Computed values

CH₂F₂ adsorbed on OH-terminated amorphous SiO₂ (4.1 OH nm⁻²), coverage 0.69 per nm², intact
functional: r2SCAN+rVV10
remark: one small patch, and a learned potential made the glass; the surface is metastable, as it has a lower form
min. d(H···F), H-bond with surface O-H as the donor: 2.00 Å
largest change in C–F bond distance upon adsorption: 0.013 Å
largest change in C–H bond distance upon adsorption: -0.003 Å